Calculated properties

According to PET-OMAD-S (machine-learned potential), LiCo6P4 (P-6m2, #187) has an average volume per atom of 11 Å^3/atom.
According to PBEsol, Au3Al2GaTe6 (Cm) has a formation enthalpy of -0.1 eV atom⁻¹.
At the PET-OMat-S (machine-learned potential) level, Bi2FeAlO6 (R3) (remark: not the ground state) shows a Hill-averaged shear modulus GH of 56.04 GPa, an aggregate Young's modulus Y (VRH) of 144.8 GPa, a single-crystal elastic constant C11 of 244.2 GPa, a single-crystal elastic constant C12 of 115.6 GPa, a single-crystal elastic constant C13 of 46.26 GPa and a single-crystal elastic constant C33 of 174.5 GPa.
According to PBEsol, Ru2Ir2Co (R3m, #160) (+4.5% uniaxial deformation along [0001], cell otherwise fixed) has a N(E) within ~0.2 eV of EF of 1.164 states/eV per atom, a spin polarisation of the electronic states near the Fermi level of -11.65 %, a highest spin magnetic moment among all atomic sites of 1.562 μB, an E_strain of 46.95 meV/atom and a uniaxial normal stress (compression negative) of 23.93 GPa.
At the PBE level, t-hafnium oxide shows a calculated E_gap of 4.6 eV. Measurements on HfO2 (monoclinic, P21/c) find a band gap of 5.7 eV.
At the HSE06@PBE level, Ag2TaNbO6 (Fm-3m, #225) shows a calculated E_gap of 3.4 eV.
At the rev-vdW-DF2 level, In4C2Ge (R3m) shows an average volume per atom of 21 Å^3/atom.
According to LDA (VWN), rock-salt TaC (Fm-3m) has a N(E) within ~0.2 eV of EF of 0.324 states/eV per atom and an average vF of 9.339 10⁵ m/s.